* Sr₅SnTe₆ [C2/m]: r2SCAN+rVV10 linear pressure coefficient of Eg -91.3 meV/GPa, calculated hydrostatic deformation potential of the gap (dE_g/dlnV) 3.46 eV, calculated aV (lowest direct gap) 3.14 eV, modulus of hydrostatic compression 37.8 GPa
* SrAg₂InF₈ [P-1]: r²SCAN linear pressure coefficient of Eg 0.3 meV/GPa, calculated hydrostatic deformation potential of the gap (dE_g/dlnV) -0.02 eV, d ln M/d ln V 0.08, modulus of hydrostatic compression 52.8 GPa
* Rb₄Au₂BiSb [Amm2]: r2SCAN+rVV10 linear pressure coefficient of Eg -27.8 meV/GPa, calculated hydrostatic deformation potential of the gap (dE_g/dlnV) 0.46 eV, calculated aV (lowest direct gap) 0.46 eV, modulus of hydrostatic compression 16.7 GPa
* NaAlSi3O8 [P-1]: r²SCAN linear pressure coefficient of Eg 72.8 meV/GPa, calculated hydrostatic deformation potential of the gap (dE_g/dlnV) -4.16 eV, calculated aV (lowest direct gap) -3.94 eV, modulus of hydrostatic compression 57.1 GPa [measured: bulk modulus = 57.3 GPa (albite, literature value used as rock-model input)]
* BaCo₂(PO₄)₂ [P2₁/c]: r2SCAN+U linear pressure coefficient of Eg -41.1 meV/GPa, calculated hydrostatic deformation potential of the gap (dE_g/dlnV) 2.54 eV, calculated aV (lowest direct gap) 2.34 eV, d ln M/d ln V 0.01, modulus of hydrostatic compression 61.8 GPa
* AgTi(SO₄)₂ [C2/m]: r2SCAN+U linear pressure coefficient of Eg 17.1 meV/GPa, calculated hydrostatic deformation potential of the gap (dE_g/dlnV) -0.50 eV, calculated aV (lowest direct gap) -0.43 eV, d ln M/d ln V 0.04, modulus of hydrostatic compression 29.1 GPa
* α-MnSO₄: r2SCAN+U linear pressure coefficient of Eg 28.6 meV/GPa, calculated hydrostatic deformation potential of the gap (dE_g/dlnV) -1.82 eV, calculated aV (lowest direct gap) 1.47 eV, d ln M/d ln V 0.06, modulus of hydrostatic compression 63.8 GPa
* Sr₅FeMo₄O₁₅ [P1]: r2SCAN+U linear pressure coefficient of Eg -11.1 meV/GPa, calculated hydrostatic deformation potential of the gap (dE_g/dlnV) 1.88 eV, d ln M/d ln V 0.32, modulus of hydrostatic compression 169 GPa
* Na2CuAs [Cmcm]: r²SCAN linear pressure coefficient of Eg -19.1 meV/GPa, calculated hydrostatic deformation potential of the gap (dE_g/dlnV) 0.65 eV, calculated aV (lowest direct gap) 0.10 eV, modulus of hydrostatic compression 33.9 GPa
* Hg3CdS4 [Pmn21]: r2SCAN+rVV10 linear pressure coefficient of Eg 25.6 meV/GPa, calculated hydrostatic deformation potential of the gap (dE_g/dlnV) -1.58 eV, calculated aV (lowest direct gap) -1.58 eV, modulus of hydrostatic compression 61.9 GPa
* AgCrHfS₄ [Imma]: r²SCAN linear pressure coefficient of Eg -32.4 meV/GPa, calculated hydrostatic deformation potential of the gap (dE_g/dlnV) 2.63 eV, calculated aV (lowest direct gap) 2.63 eV, d ln M/d ln V 0.43, modulus of hydrostatic compression 81.0 GPa
* Ti₂CrMnIr₂Al₂ [P-4m2]: r²SCAN linear pressure coefficient of Eg -4.4 meV/GPa, calculated hydrostatic deformation potential of the gap (dE_g/dlnV) 0.90 eV, calculated aV (lowest direct gap) -1.20 eV, d ln M/d ln V 0.93, modulus of hydrostatic compression 202 GPa
* HgCdSe₂ [P3m1]: r2SCAN+rVV10 linear pressure coefficient of Eg 28.4 meV/GPa, calculated hydrostatic deformation potential of the gap (dE_g/dlnV) -1.52 eV, calculated aV (lowest direct gap) -1.52 eV, modulus of hydrostatic compression 53.4 GPa
* C8H12MgN2O8 [P21/c]: r2SCAN+rVV10 linear pressure coefficient of Eg -11.4 meV/GPa, calculated hydrostatic deformation potential of the gap (dE_g/dlnV) 0.34 eV, calculated aV (lowest direct gap) 0.70 eV, modulus of hydrostatic compression 29.5 GPa
* NaNbCl₆ [P2₁/c]: r2SCAN+rVV10 linear pressure coefficient of Eg -29.0 meV/GPa, calculated hydrostatic deformation potential of the gap (dE_g/dlnV) 0.42 eV, calculated aV (lowest direct gap) 0.27 eV, modulus of hydrostatic compression 14.5 GPa
* NaCdSbS₃ [C2/c]: r²SCAN linear pressure coefficient of Eg -212 meV/GPa, calculated hydrostatic deformation potential of the gap (dE_g/dlnV) 4.74 eV, calculated aV (lowest direct gap) 6.51 eV, modulus of hydrostatic compression 22.4 GPa